We ran HSE06 on a (11-20) film of Ta2VC2 (about 9 Å thick (on the ordered crystal's own axes), with Nb for the outermost Ta) and found that its D(E) averaged from about 0.2 eV below to about 0.2 eV above E_F is 0.299 states/eV per atom, its near-E_F spin polarization is 2.16 % and its largest on-site spin moment is 0.714 μB. We ran r2SCAN on CrIr3 (Pmmn) and found that its D(E) averaged from about 0.2 eV below to about 0.2 eV above E_F is 0.874 states/eV per atom. When the Mg8Au3Sn2(010) surface (Cmmm) (13.7 Å film) is calculated with HSE06, the D(E) averaged from about 0.2 eV below to about 0.2 eV above E_F is 0.429 states/eV per atom. When the CoNi2Sn4(001) surface (C2/m) (15.0 Å film) is calculated with r2SCAN, the D(E) averaged from about 0.2 eV below to about 0.2 eV above E_F is 0.510 states/eV per atom. We ran optB88-vdW on the CrMn2Ni(110) surface (P4/mmm) (6.1 Å film) (remark: doubtful) and found that its D(E) averaged from about 0.2 eV below to about 0.2 eV above E_F is 0.642 states/eV per atom, its near-E_F spin polarization is -22.90 % and its largest on-site spin moment is 3.004 μB. When the (100) surface of ScNi2B2C (I4/mmm) (5.0 Å film) is calculated with r2SCAN, the D(E) averaged from about 0.2 eV below to about 0.2 eV above E_F is 0.614 states/eV per atom. When Ta3WMo2 (P4/mmm) is calculated with GAM, the D(E) averaged from about 0.2 eV below to about 0.2 eV above E_F is 0.806 states/eV per atom. We ran r2SCAN+SOC on the (100) surface of PtAu (Cmmm) (8.3 Å film) (remark: doubtful) and found that its D(E) averaged from about 0.2 eV below to about 0.2 eV above E_F is 0.862 states/eV per atom.